| crystal | case | method | remark | average initial-state O 1s binding energy shift of the 20 atoms bonded to 2 Ga and 1 Zn, relative to the average over all O atoms [eV] | average initial-state O 1s binding energy shift of the 5 atoms bonded to 2 Ga and 2 Zn, relative to the average over all O atoms [eV] | average initial-state O 1s binding energy shift of the 4 atoms coordinated by 3 Ga, relative to the average over all O atoms [eV] | average initial-state O 1s binding energy shift of the 12 atoms bonded to 1 Ga and 2 Zn, relative to the average over all O atoms [eV] | average initial-state O 1s binding energy shift of the 24 atoms bonded to 1 Ga and 3 Zn, relative to the average over all O atoms [eV] | average initial-state O 1s binding energy shift of the 3 atoms coordinated by 3 Zn, relative to the average over all O atoms [eV] |
|---|---|---|---|---|---|---|---|---|---|
| amorphous Ga-Zn mixed oxide with a molar Ga-to-Zn ratio of 1:2 | 84 O atoms, defect-free quenched configuration #4 | r2SCAN | not checked against measurements; a learned potential made the glass | 0.00 | 0.03 | 0.29 | -0.19 | 0.09 | -0.56 |